Calculated properties

| crystal | space group | theory | result |
|---|---|---|---|
| monoclinic Rb3Cs2F6 | C2/m | DFT (r2SCAN) | field gradient Vzz (Cs) 4.46 ×10²¹ V/m²; field gradient's asymmetry (Cs) 0.20; quadrupole coupling size (Cs) 0.370 MHz; highest NQR line (Cs) 0.079 MHz |
| orthorhombic ordered Hf0.5Zr0.5 | Pmma | DFT (r2SCAN) | field gradient Vzz (Hf) 9.26 ×10²¹ V/m²; field gradient's asymmetry (Hf) 0.16; quadrupole coupling size (Hf) 755 MHz; highest NQR line (Hf) 161 MHz; field gradient Vzz (Zr) 4.74 ×10²¹ V/m²; field gradient's asymmetry (Zr) 0.17 |
| Ca2In3Bi3 | Pmmm | r2SCAN+rVV10 | field gradient Vzz (Ca) 0.78 ×10²¹ V/m²; field gradient's asymmetry (Ca) 0.27; quadrupole coupling size (Ca) 0.767 MHz; highest NQR line (Ca) 0.163 MHz |
| Rh6Ga2B | Fm-3m | DFT (r2SCAN) | field gradient Vzz (Rh) -5.06 ×10²¹ V/m²; field gradient's asymmetry (Rh) 0.00; field gradient Vzz (Ga) 0.00 ×10²¹ V/m²; field gradient Vzz (B) 0.00 ×10²¹ V/m² |
| tetragonal MgAg2SiSe4 | I-42m | r2SCAN+rVV10 | field gradient Vzz (Si) 0.23 ×10²¹ V/m²; field gradient's asymmetry (Si) 0.00; field gradient Vzz (Se) 26.2 ×10²¹ V/m²; field gradient's asymmetry (Se) 0.16 |
| tetragonal GaNiCu2S4 | I-42m | DFT (r2SCAN) | field gradient Vzz (S) 5.11 ×10²¹ V/m²; field gradient's asymmetry (S) 0.33; quadrupole coupling size (S) 8.57 MHz; highest NQR line (S) 4.36 MHz |
| tetragonal Zn2Mg4La | P42/mnm | DFT (r2SCAN) | field gradient Vzz (La) 0.95 ×10²¹ V/m²; field gradient's asymmetry (La) 0.58; quadrupole coupling size (La) 4.71 MHz; highest NQR line (La) 0.975 MHz; field gradient Vzz (Mg) 0.38 ×10²¹ V/m²; field gradient's asymmetry (Mg) 0.77 |
| trigonal TaZrInO6 | P-31c | DFT (r2SCAN) | field gradient Vzz (In) 1.60 ×10²¹ V/m²; field gradient's asymmetry (In) 0.00; quadrupole coupling size (In) 29.9 MHz; highest NQR line (In) 4.98 MHz; field gradient Vzz (Zr) 7.69 ×10²¹ V/m²; field gradient's asymmetry (Zr) 0.00 |